Ba1 Hg1 (Pm3̄m), (110) surface plane, 8.7 Å thick by PW91 (remark: doubtful: it includes the strain energy of another functional's geometry) → surface energy 0.41 J/m²